DFT results

formula	symmetry	case	functional	remark	electron affinity [eV]
(010)-oriented ordered Cd0.25Zn0.75S0.5Se0.5 surface	Cm, #8	thickness t = 4.0 Å	r²SCAN+D4	-	3.28
(110)-oriented ordered Sr0.75Ca0.25S surface	P4/mmm, #123	thickness t = 14.7 Å	r²SCAN+D3(BJ)-ATM	-	1.89
(100)-oriented Bi2S2Se surface	Immm, #71	thickness t = 12.2 Å	HSE06	-	3.69
Si2Se	Cmcm, #63	2D sheet, 1 monolayer	r²SCAN	-	4.62
Ca2AuBi	Fm-3m	(110) surface, 10.6 Å film	LAK	-	3.14
Rb2ZrBr6 (rubidium zirconium bromide)	-	(111) thin film, thickness ≈ 12 Å, indices referred to the ordered cell, Tl substituted for the outermost Rb	PBEsol+SOC	-	4.14
SbInSeTe2	R3m	sheet, 1 layer	r²SCAN+D3(BJ)	doubtful	4.22
ZrMoO4 (zirconium molybdenum oxide)	I4_1/amd, #141	(110) surface, thickness t = 5.3 Å	PBEsol	-	3.26